1. La3BeAlS7 in P63: r2SCAN + spin-orbit coupling valence-band spin-orbit splitting Δ_SO 0.12 eV, valence-band spin splitting 0.00 meV, coefficient α of the SOC-induced valence-band spin splitting 0.07 eV Å, CB spin splitting 0.00 meV
2. HgBeSe2 in I-42d: r2SCAN + spin-orbit coupling valence-band spin-orbit splitting Δ_SO 0.35 eV, valence-band spin splitting 16 meV, coefficient α of the SOC-induced valence-band spin splitting 0.33 eV Å, CB spin splitting 0.00 meV
3. ZnBe2Se3 in Cc: r2SCAN + spin-orbit coupling valence-band spin-orbit splitting Δ_SO 0.41 eV, valence-band spin splitting 1 meV, coefficient α of the SOC-induced valence-band spin splitting 0.06 eV Å, CB spin splitting 0.00 meV
4. Zn₂GeS₄ in I4̄2m, no. 121: r2SCAN + spin-orbit coupling valence-band spin-orbit splitting Δ_SO 0.070 eV, valence-band spin splitting 3 meV, coefficient α of the SOC-induced valence-band spin splitting 0.11 eV Å, CB spin splitting 0.00 meV
5. ordered Hg₀.₅Zn₀.₅Te in I4̄2d, no. 122: r2SCAN + spin-orbit coupling valence-band spin-orbit splitting Δ_SO 0.81 eV, valence-band spin splitting 1 meV, coefficient α of the SOC-induced valence-band spin splitting 0.16 eV Å, CB spin splitting 0.00 meV, linear spin-splitting coefficient of the conduction band 0.12 eV Å
6. ordered Mg₀.₂₅Hg₀.₇₅Se in I4̄2m, no. 121: r2SCAN + spin-orbit coupling valence-band spin-orbit splitting Δ_SO 0.26 eV, valence-band spin splitting 0.00 meV, coefficient α of the SOC-induced valence-band spin splitting 0.11 eV Å, CB spin splitting 0.00 meV
7. CuAl3Se5 in P1: r2SCAN + spin-orbit coupling valence-band spin-orbit splitting Δ_SO 0.11 eV, valence-band spin splitting 11 meV, coefficient α of the SOC-induced valence-band spin splitting 0.16 eV Å, CB spin splitting 0.00 meV
8. BaZrSe₃ in Pm3̄m, no. 221: r2SCAN + spin-orbit coupling valence-band spin-orbit splitting Δ_SO 0.21 eV, valence-band spin splitting 0.00 meV, coefficient α of the SOC-induced valence-band spin splitting 0.00 eV Å, conduction-band split-off energy 0.064 eV, CB spin splitting 0.00 meV
9. Na4SeS in P4/mmm: r2SCAN + spin-orbit coupling valence-band spin-orbit splitting Δ_SO 0.23 eV, valence-band spin splitting 0.00 meV, coefficient α of the SOC-induced valence-band spin splitting 0.00 eV Å, CB spin splitting 0.00 meV, linear spin-splitting coefficient of the conduction band 0.00 eV Å
10. LiBa4Sb3O12 in Im-3m: r2SCAN + spin-orbit coupling valence-band spin-orbit splitting Δ_SO 0.021 eV, valence-band spin splitting 0.00 meV, coefficient α of the SOC-induced valence-band spin splitting 0.00 eV Å, CB spin splitting 0.00 meV, linear spin-splitting coefficient of the conduction band 0.00 eV Å
11. CsRb2HTe in P4/mmm: r2SCAN + spin-orbit coupling valence-band spin-orbit splitting Δ_SO 0.68 eV, valence-band spin splitting 0.00 meV, coefficient α of the SOC-induced valence-band spin splitting 0.00 eV Å, CB spin splitting 0.00 meV, linear spin-splitting coefficient of the conduction band 0.00 eV Å
12. Rb₃Sr₂CaCl₉ in P3̄m1, no. 164: r2SCAN + spin-orbit coupling valence-band spin-orbit splitting Δ_SO 0.062 eV, valence-band spin splitting 0.00 meV, coefficient α of the SOC-induced valence-band spin splitting 0.00 eV Å, CB spin splitting 0.00 meV, linear spin-splitting coefficient of the conduction band 0.00 eV Å